{"formula": "NaBaNiGe", "sg": "Cmcm", "xc": "r2SCAN", "energy width of the hyperbolic regime [eV]": 0.00, "chroma C*": 12, "color coordinate L*": 74, "a*": -1, "yellowness (b*)": 12, "minimum plasma frequency over polarization directions [eV]": 1.65}
{"formula": "BaCu4As2", "sg": "Cmmm", "xc": "r²SCAN+rVV10", "energy width of the hyperbolic regime [eV]": 0.00, "chroma C*": 5, "color coordinate L*": 69, "a*": -4, "yellowness (b*)": 3, "minimum plasma frequency over polarization directions [eV]": 2.99}
{"formula": "Ba3Nb10O20", "sg": "P2/m", "xc": "r2SCAN", "energy width of the hyperbolic regime [eV]": 0.00, "chroma C*": 12, "color coordinate L*": 61, "a*": 1, "yellowness (b*)": 12, "minimum plasma frequency over polarization directions [eV]": 1.03}
{"formula": "TiPd7", "sg": "Fm-3m", "xc": "r2SCAN", "energy width of the hyperbolic regime [eV]": 0.00, "chroma C*": 4, "color coordinate L*": 82, "a*": 4, "yellowness (b*)": 0.00, "minimum plasma frequency over polarization directions [eV]": 4.37}